First-principles data

Calculations on rhombohedral MnCoS2 (space group R-3m) with PBE yield a density of states within about 0.2 eV of the Fermi energy of 0.506 states/eV per atom, an average electron speed at the Fermi level of 4.394 10⁵ m/s, a spin polarisation near the Fermi level of 11.86 % and a largest local spin magnetic moment μ_spin of 3.911 μB.

Calculations on Sc2Ta2GaAs (space group F222) with PW91 (remark: doubtful) yield a density of states within about 0.2 eV of the Fermi energy of 0.392 states/eV per atom.

With AM05, we obtain for the (110) surface of RuFe2Ni (space group P4/mmm) (4.2 Å film) a density of states within about 0.2 eV of the Fermi energy of 1.673 states/eV per atom, a spin polarisation near the Fermi level of 0.21 % and a largest local spin magnetic moment μ_spin of 2.995 μB.

With PBEsol, we obtain for orthorhombic TiTaSi4 (space group F222) a density of states within about 0.2 eV of the Fermi energy of 0.260 states/eV per atom.

Calculations on the (001) surface of delta′-Ti2N (space group I41/amd) (11.1 Å film) with PBE yield a density of states within about 0.2 eV of the Fermi energy of 0.628 states/eV per atom.

With LDA, we obtain for B2 NiAl a density of states within about 0.2 eV of the Fermi energy of 0.407 states/eV per atom and an average electron speed at the Fermi level of 7.139 10⁵ m/s.

Calculations on a monoclinic Ti2SiGe(100) slab (space group C2/m) (film thickness 8.7 Å) with r2SCAN yield a density of states within about 0.2 eV of the Fermi energy of 0.666 states/eV per atom.

Calculations on a hexagonal SiC(10-10) slab (space group P63/mmc) (film thickness 7.4 Å) with LDA yield a density of states within about 0.2 eV of the Fermi energy of 0.431 states/eV per atom.

Calculations on an ultrathin sheet of monoclinic HfSnSe2Te2 (space group P2/m) (number of layers: 1) with RPBE (remark: doubtful: the k-mesh, or the interpolation on it, may be too coarse) yield a density of states within about 0.2 eV of the Fermi energy of 0.285 states/eV per atom.

Calculations on an alpha-Ta2C(10-10) slab (space group P-3m1) (film thickness 10.8 Å) with PBEsol yield a density of states within about 0.2 eV of the Fermi energy of 0.652 states/eV per atom.

With PBEsol, we obtain for the (010) surface of CoAuSi2 (space group Pmn21) (5.5 Å film) a density of states within about 0.2 eV of the Fermi energy of 0.768 states/eV per atom.

Calculations on a hcp Zr(0001) slab (film thickness 15.4 Å) with PBEsol yield a density of states within about 0.2 eV of the Fermi energy of 1.295 states/eV per atom.